Calculated properties

Crystal  Case  Method  Remark  Result
N DB with two Si back bonds near the Si2N2O/(001) Si interface  4.7 Å into the amorphous Si2N2O from interface 2, total charge 0, reaction: N• + H2 → N-H + H  LC-ωPBE  one path at one site in one model; the released atom ends up bonded, not free; r2SCAN's zero-point terms may not suit the hybrids; not checked against measurements  transition-state energy, ETS, with the bare neutral dangling bond and H2 in the gas phase as the energy zero 0.84 eV
Si• dangling bond, back-bonded to C, C and O, near the SiO2/3C-SiC(001) interface  0.8 Å into the 3C-SiC from interface 1, total charge 0, reaction: Si• + H2 → Si-H + H  r²SCAN+rVV10  one path at one site in one model; the same calculation in HSE06 missed its lab check  transition-state energy, ETS, with the bare neutral dangling bond and H2 in the gas phase as the energy zero 1.40 eV; ΔE_rxn (separated reactants → separated products) 1.19 eV